Computed values

Nb2KRbO6 in P4/mmm, tetragonal was studied in TPSS (remark: doubtful: it includes the strain energy of another functional's geometry), where its E_form equals -2.51 eV per atom.
SnBiPd2 in P-6m2, hexagonal was studied in vdW-DF-cx, where its E_form equals -0.41 eV per atom.
Within PBE+U, TiV3Li3O8 in P2_1/c, monoclinic is found to have an E_form of -2.68 eV per atom.
PbAl2SrO6 in P4/mmm, tetragonal was studied in r2SCAN, where its E_form equals -2.47 eV per atom.